an O vacancy near the interface of orthorhombic HfO2(100) on amorphous SiO2, 4.6 Å into the amorphous SiO2 from interface 2, at a site bonded to 2 Si by r²SCAN (remark: one site in one model; a metastable level in HSE06; the same calculation in HSE06 missed its lab check) → E_t − E_V (+1/0, o-HfO₂) 0.05 eV
alpha-quartz GeO2 (P3121), Hf on Ge's site next to a vacancy of O, charge +1, spin 1/2, about C1 symmetry, nucleus: Ge with 3 O at 1.77 to 1.78 Å, with the most spin by DD-PBE0 on HSE06 geometries (remark: this charge is never the stable one) → C_Q(⁷³Ge) -9.87 MHz, ∫(ρ↑ − ρ↓) dV over the atom's Voronoi cell 0.632 electrons
wet-etch reaction in which OH⁻(aq) breaks the Si-Si bond of silicon native oxide modeled as a SiH(OSiH₃)₂-SiH₃ cluster, 3 further explicit waters, etchant at 1 mol/L, associative path by ωB97M-V/SMD//B3LYP-D4 (remark: this method missed its lab check; the change with temperature is unreliable) → Gibbs free energy barrier at 80 °C (largest rise from the reactants or any preceding minimum) 46.7 kJ/mol, log10 of the per-bond transition state theory rate in s⁻¹ at 80 °C in 1 M etchant 6.0
(1̄11)-oriented monoclinic HfO₂ after surface hydroxylation (2.3 × 10¹⁴ terminal and 2.3 × 10¹⁴ bridging OH groups/cm²), Cr atom (in C5CrO5; bonded to 5 C, and to O of the surface) of the adsorbed product of the step Cr(CO)6 → Cr(CO)5* + CO, coverage 0.76 per nm² by PBEsol ΔSCF on r²SCAN+rVV10 geometries (remark: its lab check passed, but had no case like this; its calibration, in a metal, may not carry over; the product may have lower forms; less sure for a transition metal in a compound) → E_B(Cr 2p3/2) (adsorbate-free surface E_vac = 0, calibrated to one experimental line) 580.31 eV
CH₃OH* dissociation into CH₃* and OH* on Mo(110) with 3.6 preadsorbed PF₃ per nm², 1.12 nm² cell by optB88-vdW//rev-vdW-DF2 (remark: the same calculation in rev-vdW-DF2 missed its lab check on clean surfaces' barriers) → activation energy from the adsorbed reactant 1.10 eV, E_a,rev (from separately adsorbed products) 2.88 eV, ΔE_TS relative to the clean surface (gas-phase reference for both) -0.32 eV
fluorine-terminated m-ZrO₂(1̄11) with a F surface density of 18.0 nm⁻², reaction Zr* + 4 F* + 3 CH3COOH(g) → Zr vacancy + ZrF(CH3COO)3(g) + 3 HF(g) at a top Zr atom (originally bonded to 6 F; already out on the surface, 6.4 Å from its lattice site), in a rebuilt form of the surface, 1.33 nm² cell by RPBE//r²SCAN+rVV10 (remark: r2SCAN+rVV10 missed its lab check on which materials etch; the surface has many rebuilt forms, and lower ones may exist; the surface is metastable, as it has a lower form) → overall reaction energy per atom removed 1.95 eV
MgSe₄Zn₃ (P4̄3m), substitutional Er impurity at the Zn site, an ordered alloy, with the pure elements as reservoirs by HSE06 (remark: the guest's 4f shell is frozen; not checked against measurements) → formation energy ΔE_f with the Fermi level at the center of the bandgap -1.89 eV, stable charge state q at midgap E_F 1 e, formation energy at the VBM for charge state +1 -3.21 eV
InAl3As4 (P-43m), Ca on In's site, an ordered alloy by r²SCAN → QTAIM charge of the Ca atom with the defect in the -1 charge state 1.41 e
Si(001)–HfO₂ interface, Si atom (bonded to 1 O at 1.66 Å, 1 N at 1.73 Å and 2 Si at 2.33 to 2.37 Å; bonded to the added N; 0.6 Å into the Si from the interface) at a Si dangling bond (backed by two Si and one O) with added NH2 (charge 0; 0.4 Å into the amorphous HfO2 from the interface) in a stack by HSE06 ΔSCF (remark: atoms' shifts narrowly missed their lab check; one small model of the interface; the frozen core made Si's shifts 12% too large in test molecules) → Si 2p binding energy shift with respect to the same atom without the defect 0.21 eV
Si₂H₆* → SiH₃SiH₂* + H* on CoSi(100) (Co/Si-terminated) with 1.3 nm⁻² of preadsorbed N,N'-diisopropylacetamidinate, 1.56 nm² cell, iPr-amd: N,N'-diisopropylacetamidinate by harmonic transition-state theory on RPBE//rev-vdW-DF2 (remark: it may split as it lands) → log10 k_f(200 °C) in s⁻¹ 9.0, log10 k_f(300 °C) in s⁻¹ 9.7, log10 k_f(400 °C) in s⁻¹ 10.2
orthorhombic Hf0.5Zr0.5O2(100) on amorphous SiO2, O vacancy with added F (charge +1; 0.7 Å into the orthorhombic Hf0.5Zr0.5O2 from the interface; nearest its centre are F at 0.0 Å, Zr at 2.1 Å and Hf at 2.2 Å) in a stack by PBEsol on HSE06 geometries (remark: atoms' shifts narrowly missed their lab check; one small model of the interface; the alloy is an ordered stand-in) → initial-state contribution to the defect-induced Zr 3d binding-energy shift of an atom 2.1 Å from the defect's center 0.72 eV, initial-state contribution to the defect-induced Hf 4f binding-energy shift of an atom 2.2 Å from the defect's center 0.70 eV, initial-state contribution to the defect-induced O 1s binding-energy shift of an atom 2.5 Å from the defect's center 0.34 eV, initial-state contribution to the defect-induced O 1s binding-energy shift of an atom 2.6 Å from the defect's center 0.24 eV, mean initial-state O 1s core-level shift (CLS) in binding energy due to the defect for 2 atoms at 2.7 Å from its centre 0.28 eV, defect-induced O 1s BE shift without final-state effects (one atom 2.8 Å from the defect center, lower signed value of the 2 site types there) 0.17 eV
AsGa (F4̄3m), interstitial Li at the Ga core of the 90° Shockley partial, Burgers vector 1/6⟨112⟩, line along ⟨110⟩, glide plane (111), core structure: glide set, with the double-period reconstruction, one defect per 16.0 Å of line by HSE06 on r²SCAN geometries (remark: the same calculation in r2SCAN missed its lab check in Si; includes the potential of a charged line, which depends on the cell) → binding energy to the dislocation (positive = attractive) at a Fermi level 0.45 eV above the VBM 0.59 eV, binding energy to the dislocation (positive = attractive) at a Fermi level 1.19 eV above the VBM 0.59 eV
reaction Hf(NH₂)F₃* + H* → Hf(NH₂)F₂* + HF* on the Hf/N-terminated HfN(100) surface by r²SCAN+rVV10//rev-vdW-DF2 (remark: the same calculation in rev-vdW-DF2 missed its lab check; a lower path, on which other bonds change too, may exist; freeing the products takes more than this barrier; a much lower path may exist; the saddle is mainly another motion than the bond's breaking; a reactant or product has no intact minimum) → ΔE‡ from the separately adsorbed reactants 3.41 eV
neutral complex [Zr(C₃H₆NO₃)(OH)₃(H₂O)] in water, distorted octahedral, singlet, ligand bound by 1 amine N and 1 carboxyl O, protonated at alcohol O; ligand, in any protonation state: L-serinate by B3LYP-D4/C-PCM with no outer waters → bond length r(O-H) at the H bearing the most positive charge 0.970 Å, ZPE 430.5 kJ/mol, number of atoms coordinated to Zr 6
monoclinic ZrO2 (P21/c), Cl on O's site next to interstitial O, charge -2, spin 1/2, on the O site with 3 Zr at a mean 2.09 Å, about C1 symmetry, nucleus: Zr with 6 O at 2.11 to 2.28 Å and 1 Cl at 2.48 Å, with the most spin by PBEsol on HSE06 geometries → ∫(ρ↑ − ρ↓) dV over the atom's Voronoi cell 0.309 electrons
AlN(101̄0), otherwise clean, reaction In(CH3)2* + H* → InCH3* + CH4(g) (elimination from an adsorbed fragment; the group's CH3 leaves with the other site's H) at two bonded surface atoms (Al-H and N-In(CH3)2), 1.23 nm² cell by rev-vdW-DF2//r²SCAN+rVV10 (remark: not checked against measurements; other bonds change too; the surface rearranged as it relaxed) → reaction energy to the separated products -0.63 eV, reaction energy to the adsorbed products, before desorption -0.94 eV, volatile by-product desorption energy 0.31 eV